Simulation summary

SiGe (P-6m2, No. 187), (10-10) in-plane biaxial strain of +0.75% by r2SCAN meta-GGA => average electron effective mass 0.33 m₀